At the harmonic transition-state theory on r2SCAN+rVV10//rev-vdW-DF2 level, the reaction CH3I* → CH3* + I* on Al-terminated NiAl(100) (remark: the same calculation in rev-vdW-DF2 missed its lab check on barriers) shows a log10 of the forward rate constant in s⁻¹ (200 °C) of 9.8, a log10 of the forward rate constant in s⁻¹ (300 °C) of 10.3, a log10 of the forward rate constant in s⁻¹ (400 °C) of 10.6, a log10 of the backward rate constant in s⁻¹ (300 °C, per site at unit coverages) of -12.8 and a log10 of the reaction probability per collision from the gas (300 °C) of 0.0.

According to harmonic transition-state theory on rev-vdW-DF2, the reaction MoHCp2* → MoH(Cp)* + (Cp)* on Mo(111) (remark: this method missed its lab check on barriers; an adsorbate's ring lies on the surface, and has nearly left its metal) has a log10 of the forward rate constant in s⁻¹ (200 °C) of 10.1, a log10 of the forward rate constant in s⁻¹ (300 °C) of 10.5 and a log10 of the forward rate constant in s⁻¹ (400 °C) of 10.9.